Calculations on the reaction O-H* + ReF6 → O-ReF5* + HF (first ligand exchange) on α-cristobalite SiO2(101) surface with a single-silanol density of 4.9 nm⁻² (lateral cell area of 1.63 nm²) with rev-vdW-DF2//r2SCAN+rVV10 (remark: r2SCAN+rVV10 missed its lab check on barriers) yield an activation barrier (from the adsorbed state) of 0.68 eV, a transition-state energy (relative to the separated reactants) of 0.41 eV, a reverse barrier (from the adsorbed products) of 0.50 eV and an overall barrier (largest rise from any state to a later one, desorption included) of 0.68 eV.
With r2SCAN+rVV10, we obtain for the etch step H(g) → H (on the site's own Si), with the surface's Si-Si parted (the first reaction of H• near the Si-Si back bond of (*Si)(*SiF)SiF2; once the site has reacted with 1 F2) on Si(110):F (1 F per top Si) (1.25 nm² slab model) (remark: this method missed its lab check on barriers; another bond may react more easily; no saddle was found; semilocal DFT tends to lower or remove radicals' barriers) an activation barrier (from the start of the path) of 0.00 eV.